DFT results

According to DFT (r2SCAN), neutral Cu in an interstitial position in ordered In0.75Ga0.25P (space group I-42m) (32-atom host supercell) has a largest shift of a host atom of 0.078 Å.

According to DFT (r2SCAN), a neutral Ga interstitial in Zn2Cr3GaSe8 (space group R-3m) (28-atom host supercell) (remark: not the ground state) has a largest shift of a host atom of 0.251 Å.

At the DFT (r2SCAN) level, neutral C in an interstitial position in milotaite (PdSbSe) (24-atom host supercell) shows a largest shift of a host atom of 0.947 Å.

According to DFT (r2SCAN), a neutral Cl interstitial in RbLiPbCl6 (space group P312) (27-atom host supercell) has a largest shift of a host atom of 2.109 Å.

At the DFT (r2SCAN) level, a neutral K interstitial in KNiIrCl6 (space group P312) (27-atom host supercell) shows a largest shift of a host atom of 0.315 Å.

At the DFT (PBEsol) level, a neutral Si interstitial in SnSi11 (space group Pm) (24-atom host supercell) shows a largest shift of a host atom of 0.192 Å.

At the r²SCAN+rVV10 level, a neutral Se interstitial in ordered W0.25Mo0.75Se1.25Te0.75 (space group Pm) (24-atom host supercell) shows a largest shift of a host atom of 1.637 Å.

At the DFT (r2SCAN) level, a neutral Y interstitial in Y4SnBi2 (space group I-42d) (28-atom host supercell) shows a largest shift of a host atom of 0.350 Å.

According to DFT (r2SCAN), a neutral K interstitial in KCrS2 (space group R3m) (28-atom cell) has a largest shift of a host atom of 0.551 Å.

According to DFT (PBEsol), neutral C in an interstitial position in Nb13Au3 (space group Pmmm) (32-atom host supercell) has a largest shift of a host atom of 0.382 Å.

According to DFT (r2SCAN), a neutral Ga interstitial in ordered In0.375Ga0.125Al0.5N (space group P3m1) (48-atom host supercell) has a largest shift of a host atom of 0.710 Å.

According to hybrid DFT (HSE06), a neutral Se-on-S antisite defect in Ba2Cu2SSe2 (space group C2/m) (28-atom host supercell) has a largest shift of a host atom of 0.110 Å.

According to DFT (r2SCAN), neutral H in an interstitial position in La4RhO7 (space group C2/m) (36-atom host supercell) has a largest shift of a host atom of 0.317 Å.

At the DFT (r2SCAN) level, neutral O in an interstitial position in Mg7In2 (space group P-31m) (27-atom host supercell) shows a largest shift of a host atom of 0.050 Å.

At the DFT (r2SCAN) level, a neutral S vacancy (site 3 of 3) in BeY3CrS7 (space group P63) (24-atom cell) (remark: not the ground state) shows a largest shift of a host atom of 0.576 Å.

At the DFT (r2SCAN) level, neutral Cu in an interstitial position in ordered Mg0.5Cd0.125Zn0.375O (space group P3m1) (48-atom host supercell) shows a largest shift of a host atom of 1.317 Å.

According to DFT (r2SCAN), a neutral C vacancy defect (site 1 of 2) in ordered Ge0.5Si5.5C (space group Cm) (28-atom host supercell) has a largest shift of a host atom of 1.821 Å.

According to DFT (r2SCAN), a neutral In vacancy defect (12-fold site) in Y5RuIn4 (space group P4/mmm) (40-atom host supercell) has a largest shift of a host atom of 0.152 Å.

According to DFT (r2SCAN), a neutral As interstitial in Ta2Nb2As5P3 (space group Cm) (36-atom cell) (remark: doubtful: a label or description may not fit the structure that was computed) has a largest shift of a host atom of 2.318 Å.

According to DFT (r2SCAN), neutral H in an interstitial position in Mg2ScPd3 (space group P4/mmm) (24-atom host supercell) has a largest shift of a host atom of 0.198 Å.

At the DFT (r2SCAN) level, neutral H in an interstitial position in La2Rh3AuGa4 (space group P-4m2) (30-atom host supercell) shows a largest shift of a host atom of 0.162 Å.

According to DFT (r2SCAN), neutral Cu in an interstitial position in ordered InP0.25As0.5Sb0.25 (space group P1) (32-atom host supercell) has a largest shift of a host atom of 0.144 Å.

At the DFT (r2SCAN) level, a neutral C interstitial in Zr4InC2S (space group P-6m2) (32-atom host supercell) shows a largest shift of a host atom of 0.199 Å.

According to DFT (r2SCAN), neutral O in an interstitial position in SnGe6STe6 (space group Cm) (42-atom host supercell) has a largest shift of a host atom of 0.991 Å.

According to DFT (r2SCAN), neutral O in an interstitial position in YAlSi (space group P31m) (27-atom host supercell) has a largest shift of a host atom of 0.275 Å.

At the DFT (PBEsol) level, neutral B in an interstitial position in scandium monoselenide (space group P63/mmc) (36-atom host supercell) shows a largest shift of a host atom of 0.192 Å.

According to DFT (r2SCAN), a neutral C interstitial in RbCrC2O6 (space group R-3) (40-atom host supercell) has a largest shift of a host atom of 1.494 Å.

At the DFT (r2SCAN) level, neutral C in an interstitial position in K3HfTa2O9 (space group P-3m1) (45-atom host supercell) shows a largest shift of a host atom of 0.639 Å.

According to DFT (r2SCAN), a neutral W interstitial in VNbW2O10 (space group P4mm) (28-atom host supercell) has a largest shift of a host atom of 0.754 Å.

At the DFT (r2SCAN) level, a neutral Cu vacancy in MgLa2Cu2 (space group P4/mbm) (30-atom cell) shows a largest shift of a host atom of 0.140 Å.

According to DFT (r2SCAN), a neutral Zn-on-Ru antisite defect (next to 6 Ru, 6 Si and 2 Zn) in Ru6ZnSi5 (space group C2/m) (24-atom host supercell) has a largest shift of a host atom of 0.151 Å.

At the DFT (r2SCAN) level, a neutral Sr interstitial in SrPd4Si2 (space group P42/mnm) (28-atom cell) (remark: doubtful: the cell, or its vacuum, may be too small for this result) shows a largest shift of a host atom of 1.604 Å.